DFT results

BN (F-43m), C on N's site next to Mg on B's site, charge -1, C3v symmetry
functional: PBEsol at r2SCAN's lattice
average C–B bond length over 3 bonds to the defect C: 1.530 Å